1. marcasite FeS2 [Pnnm], -1.5% uniaxial strain along [001]: PBEsol energy relative to the unstrained structure 2.726 meV/atom, uniaxial stress (+ tensile, − compressive) -4.342 GPa
2. diamond-cubic Ge [Fd-3m], +1.5% biaxial strain in the (001) plane, other dimensions held: PBE energy relative to the unstrained structure 4.578 meV/atom, average in-plane stress (σ$_{xx}$ + σ$_{yy}$)/2 (tensile > 0) 1.939 GPa
3. Al$_2$PAs [P-4m2], +2% biaxial strain parallel to (001): PET-MAD-S 1.6 (machine-learned potential) energy relative to the unstrained structure 5.955 meV/atom, average in-plane stress (σ$_{xx}$ + σ$_{yy}$)/2 (tensile > 0) 2.159 GPa
4. tetragonal rutile tin(IV) oxide, +1.5% biaxial strain parallel to (001): rigid-ion Morse (force field) energy relative to the unstrained structure 6.703 meV/atom, average in-plane stress (σ$_{xx}$ + σ$_{yy}$)/2 (tensile > 0) 5.826 GPa
5. YScAlN3 [P3m1], -3% biaxial strain in the (0001) plane, other dimensions held: SevenNet-l3i5 (machine-learned potential) energy relative to the unstrained structure 29.54 meV/atom, average in-plane stress (σ$_{xx}$ + σ$_{yy}$)/2 (tensile > 0) -14.51 GPa
6. zinc blende ZnO, [111] axis strained uniaxially by -1.5%: MACE-MPA-0+D3(BJ) (machine-learned potential) energy relative to the unstrained structure 1.463 meV/atom, uniaxial stress (+ tensile, − compressive) -2.560 GPa
7. zinc telluride, ε$_{biax}$ = +1% in the (111) plane, all other strains zero: CHGNet 0.3.0 (machine-learned potential) energy relative to the unstrained structure 2.118 meV/atom, average in-plane stress (σ$_{xx}$ + σ$_{yy}$)/2 (tensile > 0) 0.987 GPa
8. zinc monoselenide, -1.6% biaxial strain parallel to (001): SevenNet-0 (machine-learned potential) energy relative to the unstrained structure 2.322 meV/atom, average in-plane stress (σ$_{xx}$ + σ$_{yy}$)/2 (tensile > 0) -0.993 GPa